Computed values

near-interface Ga_Hf in an a-HfO2/a-InGa3Zn2O8 stack, distance to interface 2 = 1.5 Å, in a-HfO2, O coordination number 6 | TASK (remark: one site in one model; shallow levels aren't counted; includes a wider rearrangement of the stack) | thermodynamically stable charge state with E_F at the valence band maximum of amorphous InGa3Zn2O8: 1 e | most stable charge state when E_F lies at the CBM of a-InGa3Zn2O8: -1 e
near-interface N_O in an a-Al2O3/a-InGa3Zn2O8 stack, site with 1 Ga, 2 In and 1 Zn neighbors in amorphous InGa3Zn2O8, 6.3 Å away from interface 1 | HSE06 (remark: one site in one model; shallow levels aren't counted; includes a wider rearrangement of the stack; a more oxidized form may be more stable) | thermodynamically stable charge state with E_F at the valence band maximum of amorphous InGa3Zn2O8: 5 e | most stable charge state when E_F lies at the CBM of a-InGa3Zn2O8: -1 e